DFT results

HSE06 on r2SCAN geometries run on a-InGaZnO4 model prepared by cooling at 3 K/ps, Zn atom (bonded to 4 O and 1 H; to 4 O without the defect; 1.87 Å from the defect) at interstitial H (charge -1; as H on metal; nearest metals Ga at 1.7 Å, Zn at 1.9 Å, Ga at 2.4 Å, Ga at 2.6 Å and Ga at 3.2 Å) (remark: such values missed their lab check; a learned potential made the glass; usually not the lowest form at this charge) finished: quadrupole coupling C_Q of ⁶⁷Zn = 10.2 MHz